RPBE at r²SCAN's lattice gives a P-for-N substitution paired with a P-for-N substitution in α-gallium nitride (defect charge 0, Cs point symmetry) a mean separation of the defect's phosphorus atom from 4 neighbouring gallium atoms of 2.198 Å.